Simulation summary

According to r2SCAN+rVV10, ordered Mg0.4Hg0.4Cd0.2Se (space group I-4m2) has a shear modulus of 15 GPa and a Young's modulus of 40 GPa.
At the r2SCAN+rVV10 level, GdZnAl (space group P63/mmc) shows a shear modulus of 57 GPa and a Young's modulus of 137 GPa.